Simulation summary

[PET-MAD-S 1.6 (machine-learned potential)] Ag3Hg2In3Te8 (space group P-4): formation energy = -0.34 eV per atom
[r2SCAN+SOC] La1 Pt2 Y1 (space group Amm2): formation energy = -1.26 eV per atom
[vdW-DF3-opt2] Nb2WMo3 (space group Cmmm) (remark: doubtful: it includes the strain energy of another functional's geometry): formation energy = -0.11 eV per atom
[SevenNet-0 (machine-learned potential)] O4 Pb3 Sr1 (space group Pm-3m): formation energy = -1.43 eV per atom
[DFT (PBEsol)] La1 Pd2 Sb2 Zr1 (space group P-3m1): formation energy = -0.96 eV per atom
[PET-OMAD-S+D3(BJ) (machine-learned potential)] Br2 Cd1 Cl2 K1 Rb1 (space group Cmcm): formation energy = -1.66 eV per atom
[optB86b-vdW] Hf3TaSiGe (space group Aem2) (remark: doubtful: it includes the strain energy of another functional's geometry): formation energy = -0.65 eV per atom
[r2SCAN meta-GGA] In3 Rh2 Sc3 (space group P-62m): formation energy = -0.77 eV per atom
[DFT-LDA] WMoTe4 (space group Pmn21) (remark: doubtful: it includes the strain energy of another functional's geometry): formation energy = -0.19 eV per atom
[DFT (PBEsol)] Al1 Mg1 Nb1 Ru1 (space group F-43m): formation energy = -0.30 eV per atom
[r2SCAN meta-GGA] B1 Ga3 In1 N1 P4 (space group Cm) (remark: doubtful: it includes the strain energy of another functional's geometry): formation energy = -0.29 eV per atom
[OFR2] ordered Cd0.8Zn0.2S0.8Se0.2 (space group R3m) (remark: doubtful: it includes the strain energy of another functional's geometry): formation energy = -0.74 eV per atom